crystal & symmetry & functional & a-axis lattice constant [angstrom] & b [angstrom] & unit cell dimension c [angstrom] & crystal density [g/cm^3] & mean nearest-neighbour distance [angstrom] \\
\hline
TiTaAl4 & Amm2, No. 38 & DFT-PBE & 3.786 & 3.939 & 13.15 & 5.702 & 2.733 \\